* bixbyite In2O3 [Ia-3], vacancy of In, charge +1, spin 1, on the In site with 6 O at a mean 2.19 Å, about C1 symmetry, nucleus: In with 6 O at 2.12 to 2.47 Å, 4.17 Å from the atom with the most spin, mean of 2 alike: PBEsol on HSE06 geometries (remark: a lower, rearranged state exists; the state is in doubt) e²Qq/h of ¹¹⁵In 199 MHz, Voronoi spin population of the atom 0.000 electrons